Calculated properties

1. gaseous PtH, name: platinum monohydride: ωB97M-V//ωB97X-D3(BJ) (remark: not checked against measurements; includes a large, rough spin-orbit shift; spin-contaminated; the ion may have a lower form) adiabatic IP 9.31 eV